reaction Mo(CH2CHCH2)Cp(CO)* → Mo(CH2CHCH2)(CO)* + (Cp)* on Mo(111) | harmonic transition-state theory on RPBE//rev-vdW-DF2 (remark: DFT didn't follow the whole path) | lg(k_fwd/s⁻¹) at 200 °C: 10.2 | lg(k_fwd/s⁻¹) at 300 °C: 10.8 | lg(k_fwd/s⁻¹) at 400 °C: 11.3 | log10(k_rev/s⁻¹) at 300 °C, per site at unit coverages: 2.7
transformation of H₂O₂ plus GeH₂(GeH₃)₂ into GeH(OOH)(GeH₃)₂ plus H₂ under aqueous conditions, undissociated molecules at 1 mol/L in pure water, no explicit solvent | ωB97M-V/C-PCM//B3LYP-D4 (remark: checked against only a few measurements) | ΔG at 25 °C: 10.9 kJ mol⁻¹
freestanding (100)-oriented film of rocksalt MgO (Fm-3m, 8 cation layers thick), in-plane lattice relaxed, with areas as cut, bare | PBEsol on r2SCAN+rVV10 geometries (remark: not checked against measurements) | E_surf (mean of both faces): 1.00 J m-2 | energy relative to the bulk rock salt (Fm-3m) phase: 136.7 meV per cation | magnitude of the vacuum-level step across the film: 0.00 eV
Mn substituting for Ni at the Σ5 (310)[001] symmetric tilt grain boundary in CsCl-type NiAl, one solute atom per 0.78 nm² | RPBE (remark: not checked against measurements) | solute binding energy at the most stable site relative to a substitutional site in bulk NiAl, negative if bound: -0.50 eV
non-crystalline HfSiO₄, reaction Hf-O + HCl → Hf-Cl + H-O of one molecule with one Hf-O bond, at one 1.95 Å bond picked for a low product, with the attacked Hf bonded to 6 O, and the leaving O to 2 Hf at an angle of 107° to the bond | PBE0-D3(BJ) on r2SCAN+rVV10 geometries (remark: a learned potential made the glass; the molecule splits at another bond first; the attacked bond doesn't fully break) | theoretical product-state energy gap of the cell at the Gamma point: 6.48 eV
Zr-doped wurtzite GaN with Zr on 6.25% of cation sites and charge-compensating vacancies on 2.08% of cation sites, stress-free, one quasi-random Ga44Zr3N48 cell | hybrid DFT (HSE06) (remark: not checked against measurements) | basal-plane static dielectric constant at fixed strain: 9.86 | εzz (static, z ∥ c) at constant strain: 11.24
amorphous InGaZnO₄ surface at a coverage of 6.9 OH per nm², surface Zn atom (bonded to 4 O, and to Cl of the adsorbate; 3.4 Å below the adsorbate-free surface's top heavy atom) beside intact adsorbed SiCl4, coverage 0.86 per nm² | r2SCAN+rVV10 (remark: one small patch, and a learned potential made the glass; the surface is metastable, as it has a lower form; at best metastable, as a reacted form is lower) | d_min(Zn–O): 1.92 angstrom | largest bond length d(Zn–O): 2.19 angstrom | interatomic distance of the Zn-Cl bond (substrate to adsorbate): 2.50 angstrom
adsorbed O atom on suspended monolayer GeS with the puckered, black-phosphorus-like structure | dielectric-dependent range-separated hybrid r2SCAN (remark: the defect holds the carrier little better than the perfect sheet does; the same atoms are lower as another defect; one charge is never the lowest in HSE06 (negative U); such values missed their lab check) | charge-state transition level (+/0) referenced to the VBM: 0.00 eV | charge-state transition level (+/0) under the CBM: 3.46 eV | CTL (+1/0) w.r.t. vacuum: -6.14 eV
electron-induced dipolar dissociation of gaseous SbI₂ into I⁻ and SbI⁺ | PBE0-D3(BJ)//ωB97X-D3(BJ) (remark: not checked against measurements) | thermochemical threshold at 0 K: 7.17 eV
aluminum-doped 3C-SiC (F-43m) with [Al_C] = 4.5×10²⁰ cm⁻³ (0.926% of that sublattice), periodic array of neutral dopants, at the undoped r2SCAN lattice, no spin-orbit coupling | TASK on r2SCAN geometries (remark: not checked against measurements) | impurity scattering potential for holes (rms matrix element times cell volume) at q = 0.48 Å⁻¹ and 0.05 eV from the valence band edge: 86 eV Å³
O vacancy in the vicinity of the a-InGa₃Zn₂O₈/a-HfO₂ interface, 2.6 Å into the amorphous InGa3Zn2O8 from interface 2, total charge +1, reaction: H in the O vacancy → the vacancy + H on a nearby anion | r2SCAN + transition-state theory with a kT/h prefactor (remark: one path at one site in one model; the products have a lower arrangement; not checked against measurements) | log10 of the reverse-reaction rate per second with zero-point vibrational energy correction, 125 °C: 10.9 | log10 of the reverse-reaction rate per second with zero-point vibrational energy correction, 400 °C: 11.9
HN(CH3)2 adsorbed on Si-terminated C49-TiSi2(021) (axes a < c < b) | optB88-vdW//rev-vdW-DF2 (remark: the same calculation in rev-vdW-DF2 missed its lab check) | Ead (negative = bound): -1.15 eV | formation energy (gas-phase references: CH₄, NH₃, H₂): 0.73 eV
reaction Ru(chd)(CO)3* + O* → Ru(chd)(CO)2* + CO2* on Ru(0001) precovered with 7.5 O per nm², 1.59 nm² cell, chd: 1,3-cyclohexadiene | RPBE//rev-vdW-DF2 (remark: the barrier may be too low, as DFT didn't follow the whole path; DFT didn't follow the whole path) | transition-state energy relative to the separately adsorbed reactants: 2.12 eV
vacancy of S beside a vacancy of S across the layer in free-standing monolayer 2H-WS2 | r2SCAN+rVV10 (remark: such values missed their lab check) | charge-state transition level (0/-) referenced to the VBM: 1.72 eV | charge-state transition level (0/-) under the CBM: 0.26 eV | CTL (0/-1) w.r.t. vacuum: -4.24 eV
[Cr(HO₂)₃(H₂O)₃] in aqueous solution, octahedral, quartet, ligand bound by 3 O, protonated at O ×3; ligand, in any protonation state: peroxide | ωB97M-V/SMD//B3LYP-D4 with no outer waters | lowest Wiberg bond order from Cr to the ligand's O: 0.54 | highest Wiberg bond order from Cr to the ligand's O: 0.55 | lowest Cr–O(H2O) WBI: 0.24 | max Wiberg BO for Cr–aqua bonds: 0.25
gas-phase EI fragmentation pathway AlCl(NiPr₂) + e⁻ → [AlCl]⁺ + NiPr₂ + 2e⁻ | PBE0-D3(BJ)//ωB97X-D3(BJ) (remark: not checked against measurements) | thermochemical threshold at 0 K: 11.00 eV
cleavage of the Si–Si bond in the Si cluster model SiH₂(SiH₃)-SiH₃ by HCl in water, 3 further explicit waters, etchant at 1 mol/L, its parts already together, direct path with no adduct | ωB97M-V/SMD//B3LYP-D4 (remark: this method missed its lab check) | gas-phase electronic contribution to ΔG‡ at 25 °C: 86.7 kJ mol⁻¹ | implicit solvation contribution to the free energy barrier at 25 °C: 11.0 kJ mol⁻¹ | ΔZPE‡ at 25 °C: -9.4 kJ mol⁻¹ | thermal enthalpy contribution to the Gibbs free energy of activation at 25 °C: 7.6 kJ mol⁻¹ | entropic barrier −TΔS‡ at 25 °C: 30.5 kJ mol⁻¹
the reaction Rh(CH2CHCHCH2)(Cp)* → Rh(Cp)* + CH2CHCHCH2* on Rh(211) | RPBE//rev-vdW-DF2 (remark: this method puts whole depositions too far uphill) | energy change of the surface reaction, each species adsorbed on its own: -1.75 eV
a-InGaZnO (In:Ga:Zn = 4:2:3), O atom (neighbours Zn at 2.02 Å (which has 4 O), Zn at 2.07 Å (4 O), In at 2.16 Å (4 O), In at 2.19 Å (5 O); 2.82 Å from the defect) at an O vacancy (charge +1; the missing O was bonded to 2 In and 2 Zn; nearest metals In at 2.0 Å, Zn at 2.2 Å, Zn at 2.6 Å, In at 3.2 Å and In at 3.5 Å) | HSE06 on r2SCAN geometries (remark: a learned potential made the glass; it may ionize in a larger cell; this form is never the stable one in HSE06) | s-like net spin within the atom's PAW radius: 0.013 electrons | α minus β p-electron population in the atom's PAW sphere: 0.061 electrons
clean Cu(100), etch step CHF3(g) → CHF2 (on 1 Cu) + F (on 3 Cu) (CHF3 breaking its C-F bond), 1.01 nm² cell | r2SCAN+rVV10 | Bader charge of the reacting C atom at the transition state: 1.47 e | Bader charge of the reacting F atom at the transition state: -0.70 e
fcc Ir (space group #225), vanadium–vacancy pair moving on the Ir sublattice, path: the lowest for long-range travel | DFT-PBEsol (remark: a rival form or path lies close; this method missed its lab check) | migration volume ΔVm = ∂Em/∂P: 3.0 Å³ | rate of change of the diffusion barrier with equibiaxial tensile strain in the (111) plane, lowest value over orientations: -174 meV/% | strain derivative of the migration barrier for biaxial strain in the (111) plane (tensile positive), maximum over orientations: -82 meV/% | minimum strain derivative of the migration barrier over orientations, uniaxial stress along [100] (tensile strain positive): -154 meV/% | maximum strain derivative of the migration barrier over orientations, uniaxial stress along [100] (tensile strain positive): 31 meV/%
gaseous MnH(CO)2, name: dicarbonylhydridomanganese | ωB97M-V without VV10//ωB97X-D3(BJ) (remark: not checked against measurements; a ground state's spin is unsure) | mean static electronic polarisability: 11.9 Å³
amorphous HfO2 on amorphous Al2O3, Hf atom (bonded to 6 O at 1.99 to 2.25 Å; 5.1 Å into the amorphous HfO2 from the interface) in a stack | hybrid DFT (HSE06) (remark: one small model of the interface) | ground-state intrinsic atomic orbital (IAO) charge on the hafnium atom: 1.54 e
gaseous GeS2⁻, doublet, anion of: germanium disulfide | ωB97X-D3(BJ) | vibrational zero-point energy: 0.070 eV